rev-vdW-DF2 predicts that In/β-Mo₂N(001) (single adatom, clean surface) has a shortest distance to an Mo atom at the most stable adsorption site of 2.90 angstrom, a perpendicular height over the clean surface's highest atom, in the most favorable site of 1.69 angstrom, a Bader partial charge at the energetically preferred site of 0.00 e and an abs(μ_spin) on the adatom (Hirshfeld, lowest site) of 0.00 Bohr magnetons.

r²SCAN+rVV10 gives a single Co adatom on Mo(110) with Pt in a quarter of its top layer (remark: functionals disagree on its spin; the added element's arrangement is assumed) a shortest distance to an Mo atom at the most stable adsorption site of 2.39 angstrom, a perpendicular height over the clean surface's highest atom, in the most favorable site of 1.60 angstrom, a Bader partial charge at the energetically preferred site of -0.06 e and an abs(μ_spin) on the adatom (Hirshfeld, lowest site) of 1.99 Bohr magnetons.